HSE06 on r²SCAN geometries gives an O atom (bonded to 2 In, 1 Ga and 1 Zn; 2.73 Å from the defect) at an O vacancy (charge 0; the missing O was bonded to 1 In, 2 Ga and 1 Zn; nearest metals Ga at 1.5 Å, Ga at 1.7 Å, Zn at 2.2 Å, In at 2.4 Å and Ga at 3.5 Å) in non-crystalline InGaZnO<sub>4</sub> (remark: such values missed their lab check; a learned potential made the glass) a quadrupole coupling C_Q of ¹⁷O of -1.84 MHz.
HSE06 on r²SCAN geometries predicts that an O atom (bonded to 2 In and 1 Ga; 3.55 Å from the defect) at an O vacancy (charge 0; the missing O was bonded to 3 In; nearest metals In at 1.8 Å, In at 2.2 Å, In at 2.3 Å, In at 2.8 Å and Ga at 3.8 Å) in amorphous indium-gallium oxide (3:1 In:Ga) (remark: such values missed their lab check; a learned potential made the glass; the sign means little, as η is near 1) has a quadrupole coupling C_Q of ¹⁷O of 3.68 MHz.
HSE06 on r²SCAN geometries gives an O atom (bonded to 2 In, 1 Ga and 1 Zn; 3.36 Å from the defect) at interstitial H (charge -1; as H on metal; nearest metals In at 1.8 Å, In at 2.3 Å, Zn at 2.4 Å, Zn at 3.0 Å and Zn at 3.1 Å) in non-crystalline In–Ga–Zn oxide with [In]:[Ga]:[Zn] = 2:1:1 (remark: such values missed their lab check; a learned potential made the glass; usually not the lowest form at this charge; the sign means little, as η is near 1) a quadrupole coupling C_Q of ¹⁷O of -1.43 MHz.
HSE06 on r²SCAN geometries predicts that an O atom (bonded to 1 In and 2 Ga; 2.70 Å from the defect) at interstitial H (charge -1; as H on metal; nearest metals In at 1.7 Å, Ga at 2.5 Å, Ga at 2.6 Å, Zn at 3.2 Å and Ga at 3.3 Å) in non-crystalline In–Ga–Zn oxide with [In]:[Ga]:[Zn] = 2:2:1 (remark: such values missed their lab check; a learned potential made the glass; usually not the lowest form at this charge; includes a lasting rearrangement of the glass) has a quadrupole coupling C_Q of ¹⁷O of 5.99 MHz.
LAK on r²SCAN geometries gives an O atom (neighbours Zn at 1.88 Å (which has 4 O), Zn at 2.02 Å (5 O), Zn at 2.06 Å (4 O), In at 2.32 Å (4 O); 3.4 Å from the defect) at an O vacancy (charge 0; the missing O was bonded to 1 In and 3 Zn; nearest metals Zn at 1.7 Å, In at 1.9 Å, Zn at 1.9 Å, Zn at 2.2 Å and Zn at 3.0 Å) in amorphous indium-zinc oxide (1:3 In:Zn) (remark: such values missed their lab check; a learned potential made the glass; it may ionize in a larger cell) a quadrupole coupling C_Q of ¹⁷O of -2.71 MHz and a field-gradient asymmetry η of 0.47.